Calculated properties

Calculations on P₅Ta₂ (Pnma) with DFT-r2SCAN yield an electrons per atom (filled shells, Ta 5d) of 4.1, a band centre from the Fermi level (filled shells, Ta 5d) of -3.86 eV, an electrons per atom (filled shells, P 3p) of 3.5 and a band centre from the Fermi level (filled shells, P 3p) of -4.82 eV. Calculations on BaCuSi₂Zn (I4̄m2) with DFT-r2SCAN yield an electrons per atom (filled shells, Si 3p) of 3.6 and a band centre from the Fermi level (filled shells, Si 3p) of -2.64 eV.